Simulation summary

With DFT-PBE, we obtain for the InNi$_2$Sb (100) surface (Pmn2$_1$) (5.7 Å thick) a N(E) within ~0.2 eV of E$_F$ of 0.680 states/eV per atom.
Calculations on TiPBr (Pmmn) with DFT (LDA) yield a N(E) within ~0.2 eV of E$_F$ of 0.218 states/eV per atom.
With DFT (r2SCAN), we obtain for the L10 CuNi (110) surface (P4/mmm) (8.7 Å thick) (remark: doubtful) a N(E) within ~0.2 eV of E$_F$ of 1.324 states/eV per atom.
With DFT-PBEsol, we obtain for the NTaV (100) surface (P4/nmm) (6.1 Å thick) a N(E) within ~0.2 eV of E$_F$ of 0.808 states/eV per atom, an electron spin polarization in an energy window around E$_F$ of 7.11 % and a maximum site-projected spin moment of 0.824 μ_B.
With PW91, we obtain for a (110) thin film of Al$_2$RhRu (around 10 angstroms thick, outermost aluminum swapped out for germanium) a N(E) within ~0.2 eV of E$_F$ of 0.460 states/eV per atom.
With DFT (r2SCAN), we obtain for a (110) film of NiCuAl (about 12 Å thick, with Ga for the outermost Al) a N(E) within ~0.2 eV of E$_F$ of 0.453 states/eV per atom.
Calculations on the MoW (010) surface (Cmmm) (9.0 Å thick) with WC yield a N(E) within ~0.2 eV of E$_F$ of 0.834 states/eV per atom.
Calculations on a (010)-oriented surface of HfNbO8Ta2 (Imm2) (t_film = 3.5 Å) with DFT-PBE yield a N(E) within ~0.2 eV of E$_F$ of 0.398 states/eV per atom.
With DFT (LDA), we obtain for the (111) surface of NiSi2 (Fm-3m) (12.6 Å film) a N(E) within ~0.2 eV of E$_F$ of 0.331 states/eV per atom.
Calculations on PtTi$_2$Zn (P4mm) with DFT-PBE yield a N(E) within ~0.2 eV of E$_F$ of 0.620 states/eV per atom and an average electron speed at the Fermi level of 3.196 10⁵ m/s.
Calculations on the AuCuSb$_2$ (10$\bar{1}$0) surface (P$\bar{3}$m1) (14.8 Å thick) with DFT-PBEsol (remark: doubtful) yield a N(E) within ~0.2 eV of E$_F$ of 0.333 states/eV per atom.
With PBE+rVV10L, we obtain for the (10$\bar{1}$0) face of ZrN (zirconium mononitride) (P6$_3$/mmc) (11.0 Å thick) a N(E) within ~0.2 eV of E$_F$ of 0.410 states/eV per atom.
With DFT-PBE, we obtain for the HfN$_6$W$_5$ (10$\bar{1}$0) surface (P$\bar{3}$1m) (13.0 Å thick) a N(E) within ~0.2 eV of E$_F$ of 0.538 states/eV per atom.
With DFT-PBEsol, we obtain for the D022 titanium trialuminide (100) surface (I4/mmm) (5.7 Å thick) a N(E) within ~0.2 eV of E$_F$ of 0.882 states/eV per atom.
Calculations on the AlCu (11$\bar{2}$0) surface (R$\bar{3}$m) (9.6 Å thick) with DFT-PBE yield a N(E) within ~0.2 eV of E$_F$ of 0.388 states/eV per atom.
Calculations on the η-AuSn$_4$ (001) surface (Ccce) (13.1 Å thick) with PW91 yield a N(E) within ~0.2 eV of E$_F$ of 0.524 states/eV per atom.
Calculations on the fluorite-type scandium(II) hydride (110) surface (Fm$\bar{3}$m) (8.4 Å thick) with DFT (r2SCAN) yield a N(E) within ~0.2 eV of E$_F$ of 0.256 states/eV per atom.
With DFT-PBEsol, we obtain for the (001) surface of LiTiO2 (I41/amd) (4.2 Å film) a N(E) within ~0.2 eV of E$_F$ of 0.316 states/eV per atom.
With DFT-PBEsol, we obtain for the Cu2Sb-type manganese aluminum germanide (100) surface (P4/nmm) (9.6 Å thick) a N(E) within ~0.2 eV of E$_F$ of 0.563 states/eV per atom, an electron spin polarization in an energy window around E$_F$ of -14.81 % and a maximum site-projected spin moment of 2.521 μ_B.
With DFT (LDA), we obtain for W (Im-3m) a N(E) within ~0.2 eV of E$_F$ of 0.466 states/eV per atom and an average electron speed at the Fermi level of 8.247 10⁵ m/s.
With DFT-PBEsol, we obtain for the O$_4$TaW (010) surface (Cmmm) (14.2 Å thick) (remark: doubtful) a N(E) within ~0.2 eV of E$_F$ of 0.435 states/eV per atom.
Calculations on a 2D sheet of Nb$_2$Se$_6$Ta (C2/m) (2-layer stack) with PBE+D3(BJ) yield a N(E) within ~0.2 eV of E$_F$ of 0.515 states/eV per atom.
With optB88-vdW, we obtain for a 2D sheet of PTe$_2$TiZr (C2/m) (2-layer stack) a N(E) within ~0.2 eV of E$_F$ of 0.457 states/eV per atom.
Calculations on PbSc$_2$Zn (P4/mmm) with DFT-PBE yield a N(E) within ~0.2 eV of E$_F$ of 0.635 states/eV per atom and an average electron speed at the Fermi level of 3.121 10⁵ m/s.
With DFT (LDA), we obtain for Al$_3$Cu (C2/m) a N(E) within ~0.2 eV of E$_F$ of 0.346 states/eV per atom.
With DFT (LDA), we obtain for the (10-10) surface of CoPd (P-3m1) (9.1 Å film) a N(E) within ~0.2 eV of E$_F$ of 1.090 states/eV per atom, an electron spin polarization in an energy window around E$_F$ of -57.93 % and a maximum site-projected spin moment of 1.837 μ_B.
Calculations on the HfO$_4$W (010) surface (Cmmm) (10.5 Å thick) with DFT (r2SCAN) yield a N(E) within ~0.2 eV of E$_F$ of 0.653 states/eV per atom.
Calculations on Al$_5$CuNiPt$_2$ (P3m1) with DFT (r2SCAN) yield a N(E) within ~0.2 eV of E$_F$ of 0.479 states/eV per atom.
Calculations on the KSe$_2$Ti (11$\bar{2}$0) surface (R3m) (5.6 Å thick) with DFT (LDA) yield a N(E) within ~0.2 eV of E$_F$ of 0.507 states/eV per atom and a maximum site-projected spin moment of 0.000 μ_B.
With DFT-PBEsol, we obtain for the (110) surface of HfTiSi4 (F222) (8.5 Å film) a N(E) within ~0.2 eV of E$_F$ of 0.593 states/eV per atom.
Calculations on the Co$_2$Ge$_2$Y (100) surface (I4/mmm) (7.8 Å thick) with DFT-PBEsol yield a N(E) within ~0.2 eV of E$_F$ of 0.840 states/eV per atom.
With DFT (r2SCAN), we obtain for MgY2C2 (P-6m2) (remark: doubtful) a N(E) within ~0.2 eV of E$_F$ of 0.052 states/eV per atom.